Calculated properties

Calculations on a sheet of trigonal ZrPI [P3m1] (3-layer slab) with DFT (LDA) (remark: doubtful) yield a work function of 6.46 eV.
With DFT-PBEsol, we obtain for monoclinic YInHf2O7 (yttrium indium hafnium oxide) [C2] a static k value of 10.5.
Calculations on the (100) orthorhombic ordered Zr0.25Ti0.75O2 surface [Cmmm] (9.9 Å slab) with PBE0 yield a VBM depth below vacuum of 8.83 eV.
With DFT-HSE06, we obtain for a neutral vanadium monovacancy (v(V)) in trigonal MoVS2Te2 [P3m1] (24-atom host supercell) a net spin magnetic moment per cell of 1.203 μ_B and a largest single-site spin moment (m_max) of 0.837 μ_B.
With PET-OMat-S (machine-learned potential), we obtain for a neutral hydrogen interstitial (H(i)) in trigonal ordered Al0.5Ga0.5N [P3m1] (36-site supercell, all Δμ = 0 relative to the elemental phases) a formation energy of 1.90 eV.
With DFT-PBE, we obtain for the (11-20) trigonal silver gallium oxide surface [P3m1] (4.8 Å slab) (remark: doubtful: the cells may differ in a second way, such as a distortion that only some of them made, so their differences needn't come from the stated change) a surface energy of 0.16 J m-2.
Calculations on the (101) surface of tetragonal Fe2B [I4/mcm] (6.4 Å film) with DFT-PBEsol yield a mean distance to the closest neighbouring atom of 2.056 Å, a slab thickness between the outermost nuclei of 5.246 Å and a shortest interatomic distance of 1.968 Å.
With DFT-PBEsol, we obtain for a neutral manganese monovacancy (v(Mn)) in B2 VMn (32-atom host supercell) (remark: doubtful: the average over energy may be far from the value at the Fermi level itself, and can even change the other way) a density of states within about 0.4 eV of the Fermi energy of 0.524 states/eV per atom.
With DFT-PBE, we obtain for a neutral C-on-Al antisite in Zr5Al2C3 [C2/m] (30-atom cell) a density of states within about 0.4 eV of the Fermi energy of 0.368 states/eV per atom.
Calculations on the (11-20) rhombohedral antimony arsenide surface [R3m] (10.1 Å slab) with AM05 yield a theoretical lowest direct bandgap of 0.224 eV.
With DFT-PBEsol, we obtain for a neutral barium monovacancy (V(Ba)) in tetragonal Ba2ZrSnO6 (barium zirconium tin oxide) [P4/mmm] (30-atom host supercell) (remark: doubtful: the moment doesn't fit the electron count, so bands are partly filled on this k-mesh) a net spin magnetic moment per cell of 0.758 μ_B and a largest single-site spin moment (m_max) of 0.045 μ_B.
With DFT-r2SCAN, we obtain for a neutral tellurium monovacancy (V(Te)) (site 2 of 2) in rhombohedral Ge7SeTe6 [R3] (28-site supercell, all Δμ = 0 relative to the elemental phases) (remark: doubtful: a label or description may not fit the structure that was computed) a formation energy of 1.55 eV.
Calculations on the (110) rock-salt magnesium sulfide surface (14.6 Å slab) with PBEsol+D3(BJ) (remark: doubtful: it includes the strain energy of another functional's geometry) yield a surface energy of 1.46 J m-2.
Calculations on monoclinic PbSnO2 (lead tin oxide) [P21/m] with rev-vdW-DF2 yield a lattice constant a of 6.192 Å, a cell parameter along the b axis of 4.077 Å, a unit cell dimension c of 6.319 Å, a density of 7.740 g/cm3, a mean distance to the closest neighbouring atom of 2.211 Å and a lattice angle β of the conventional cell of 105.7 degrees.
With DFT-PBE, we obtain for a substitutional antimony impurity at the tungsten site (Sb(W)) in orthorhombic HfWO4 (hafnium tungsten oxide) [Cmmm] (doped with 25% antimony and biaxially strained by -1% in the (001) plane (tetragonal {001})) (remark: doubtful) a density of states within about 0.4 eV of the Fermi energy of 0.438 states/eV per atom.
Calculations on the (001) B1 potassium iodide surface (7.2 Å slab) with DFT-PBE yield a mean distance to the closest neighbouring atom of 3.540 Å, a slab thickness between the outermost nuclei of 3.716 Å and a shortest interatomic distance of 3.540 Å.
Calculations on a neutral Sb vacancy in InGa2P2Sb [P3m1] (24-atom cell) with DFT-PBEsol yield a density of states within about 0.4 eV of the Fermi energy of 0.226 states/eV per atom.
Calculations on a neutral Pt vacancy in RuPt2 [Immm] (27-atom cell, Pt-rich) with DFT-PBE yield a formation energy of 1.41 eV.
With DFT-PBEsol, we obtain for the (110) surface of YVRu2 [P4/mmm] (4.4 Å film) a density of states within about 0.2 eV of the Fermi energy of 0.812 states/eV per atom.
With DFT-PBEsol, we obtain for a neutral tellurium monovacancy (V(Te)) (site 4 of 4) in hexagonal ordered W0.25Mo0.75Te2 [P-6m2] (36-atom host supercell) a theoretical largest gap near EF of 0.443 eV and a theoretical energy gap between occupied and unoccupied states of 0.443 eV.
Calculations on trigonal cadmium germanium nitride [P3m1] with DFT-PBEsol yield a cell volume per atom of 13.4 Å3/atom.
Calculations on triclinic Na4TeO5 [P-1] with DFT-PBE yield an electron band mass of 0.43 m₀.
Calculations on a neutral zirconium-on-tantalum antisite defect (Zr(Ta)) (site 3 of 3) in triclinic Zr2Ta5C7 (zirconium tantalum carbide) [P-1] (28-site supercell, all Δμ = 0 relative to the elemental phases) with DFT-r2SCAN yield a formation energy of -0.63 eV.
Calculations on the (100) surface of orthorhombic NiGe [Pnma] (10.6 Å film) with DFT-PBEsol yield a surface energy of 2.04 J m-2.